First-principles data

## palladium (Fm-3m), Nb solute substituting for Pd at the edge dislocation with Burgers vector 1/2⟨110⟩, Burgers vector 1/2⟨110⟩, line along ⟨112⟩, glide plane (111), one defect per 9.5 Å of line
PBEsol results
remark: the same calculation in r2SCAN missed its lab check in other metals
defect–dislocation interaction energy, with attraction counted as positive: 0.06 eV

## bond-breaking step MoO2Br2* → MoO2Br* + bromine adatom on molybdenum (321) with a preadsorbed CO density of 7.2 nm⁻², 1.11 nm² cell
harmonic transition-state theory on rev-vdW-DF2 results
remark: this method missed its lab check on clean surfaces' barriers; the saddle has no imaginary mode on a rigid slab; the layer rearranges into a higher form than its reference, and a lower one may exist; may be too fast, as any rise to the separated fragments isn't counted
log10(reaction probability per collision from the gas) at 300 °C, site blocking by the layer ignored: 0.0

## zinc-blende gallium arsenide (F-43m), arsenic-hydrogen pair (As(Ga)–H(i)), net spin 1 μB at charge 0 and 0 μB at charge -1
DD-r²SCAN results
remark: one charge is never the lowest (negative U); such values missed their lab check
E_em for electron capture at q = 0 (vertical, if radiative): 0.17 eV
Franck-Condon photoionization energy for electron release from charge -1: 0.38 eV
vertical emission energy for radiative hole capture at charge state -1: 0.97 eV
vertical valence-band-to-defect transition energy, initial charge 0: 1.18 eV

## Ti-doped Ge (Fd-3m, 6.8×10²⁰ cm⁻³, 1.56 at.% substitutional Ti), periodic array of neutral dopants, at the undoped r2SCAN lattice, site symmetry -43m
r2SCAN results
remark: not checked against measurements
mean nearest-neighbour distance of titanium: 2.518 Å
Ti offset from the regular lattice position: 0.00 Å
avg. NN bond length of the replaced host atom (undoped): 2.458 Å

## nickel monosilicide (Pnma), pair of substitutional platinum (replacing nickel) and interstitial hydrogen atoms, MnP type structure, 96-site supercell
PBEsol on rescaled r²SCAN geometries results
remark: not checked against measurements; only an order of magnitude, with no vibrational entropy
log10 of the equilibrium association constant K = [XY]/([X][Y]) in dilute solution at 100 °C (pair and free-solute concentrations per host atom): 0.6
log10 of the equilibrium association constant K = [XY]/([X][Y]) in dilute solution at 400 °C (pair and free-solute concentrations per host atom): 0.4

## 3-atom W nanocluster on the Ge(100)-(2×1) surface whose dimer atoms are each terminated by one H, lowest form found, including any reaction with the surface
rev-vdW-DF2 results
remark: the same calculation in r2SCAN+rVV10 missed its lab check; an atom lies within the surface; may include a change of the surface itself; it reacts with the surface, and a lower structure may well be missing
per-atom dissociation energy of the supported cluster into isolated adatoms: 0.71 eV

## O-deficient, Pr-doped monoclinic ZrO2 (P21/c), 12.5% of cation sites holding Pr and 3.12% of O sites empty for charge neutrality, stress-free, one quasi-random Zr28Pr4O62 cell
HSE06 results
remark: not checked against measurements
shortest pseudocubic lattice parameter: 5.215 Å
intermediate edge length of the pseudocubic cell: 5.250 Å
maximum pseudocubic lattice parameter: 5.368 Å

## amorphous In-Zn oxide (In:Zn = 1:5), O atom (bonded to 2 In and 2 Zn; 2.68 Å from the defect) at interstitial H (charge +1; as a hydroxyl; nearest metals Zn at 2.2 Å, Zn at 2.3 Å, Zn at 2.4 Å, Zn at 2.5 Å and Zn at 2.6 Å)
HSE06 on r²SCAN geometries results
remark: such values missed their lab check; a learned potential made the glass
nuclear quadrupole coupling constant C_Q of ¹⁷O: -3.04 MHz

## monoclinic (P21/c) HfO2 with Al on 9.38% of the cation sites and V on 9.38% of the cation sites, stress-free, one quasi-random Hf26Al3V3O64 cell
HSE06 on r²SCAN+rVV10 geometries results
remark: not checked against measurements
relative energy with respect to the ferroelectric Pca2_1 phase: -73.5 meV per formula unit

## the aqueous cleavage of the Si-O bond of Si(OSiH3)(OH)F-OSiH3 (a cluster model of SiO2) by H2PO4⁻, 3 further explicit waters, etchant at 1 mol/L, associative path
ωB97M-V/C-PCM//B3LYP-D4 results
remark: this method missed its lab check; the change with temperature is unreliable
log10 of the reaction rate per bond in 1/s from the Eyring equation at 80 °C with 1 M etchant: 6.4
log10 of the reaction rate per bond in 1/s from the Eyring equation at 160 °C with 1 M etchant: 5.6

## tantalum nitride (P-6m2), WC-type structure, in shear on (11-20) along [0001], other stresses relaxed
r2SCAN results
separation of the tantalum–nitrogen neighbours most extended by the load when sheared to 0% strain: 2.226 Å
separation of the tantalum–nitrogen neighbours most extended by the load when sheared to 1.4% strain: 2.239 Å
separation of the tantalum–nitrogen neighbours most extended by the load when sheared to 3.5% strain: 2.261 Å
separation of the tantalum–nitrogen neighbours most extended by the load when sheared to 7% strain: 2.301 Å
separation of the tantalum–nitrogen neighbours most extended by the load when sheared to 10.5% strain: 2.345 Å
separation of the tantalum–nitrogen neighbours most extended by the load when sheared to 14% strain: 2.393 Å

## bare m-HfO2(001) surface, C atom (bonded to H and 2 C, and to Hf of the surface; one of 2 alike) of intact adsorbed Ru(EtCp)2, coverage 0.95 per nm²
r²SCAN+rVV10 results
remark: the surface is metastable, as it has a lower form; partly dissociated, with a bond stretched by over 18%; a bond of the surface opens
internuclear distance of the carbon-hydrogen bond: 1.08 Å
r(C-C): 1.40 Å
C–Hf bond length to the surface: 2.78 Å
perpendicular height above the outermost heavy atom of the adsorbate-free substrate: 2.1 Å

## antipolar orthorhombic (Pbca) HfO2 with Nd on 6.25% of the cation sites and compensating vacancies on 1.56% of the O sites, clamped to the polar phase's (001) plane at -2% biaxial strain, in its own lowest orientation, one quasi-random Hf30Nd2O63 cell
LDA results
remark: not checked against measurements
shortest pseudocubic lattice parameter: 4.900 Å
intermediate edge length of the pseudocubic cell: 5.102 Å
maximum pseudocubic lattice parameter: 5.210 Å

## bare rutile SnO2(110), ordered monolayer of the phosphonic acid C12H24F3O3P (R-PO(OH)2 → RPO3H* + H*, R = 12,12,12-trifluorododecyl, H* on a surface anion)
optB88-vdW on rev-vdW-DF2 geometries results
remark: not checked against measurements; sensitive to the slab's thickness; a small difference, which magnifies errors; at one density or more, a proton has passed between the heads, so the equation gives their average form; at one density or more, protons moved, so the layer isn't quite the equation's product
grafting energy per additional molecule between grafting densities of 2.33 and 3.11 nm⁻² (negative = favourable): -3.7 eV

## tantalum (Im-3m), hafnium diffusion via vacancies, on Ta's site, paired with a vacancy of Ta
r2SCAN results
net Bader charge of the Hf atom in the transition state: 0.98 e
Hf magnetic moment at the saddle point: 0 μB
relaxation volume at the saddle point: -4.0 Å³
minimum Hf-Ta distance at the transition state: 2.88 Å

## surface-bound SiF on the (100) facet of iridium, 1.19 nm² cell
rev-vdW-DF2 results
average formation energy per adsorbate at a coverage of 11.8 nm⁻², relative to gas-phase HF, SiH4 and H2: -3.31 eV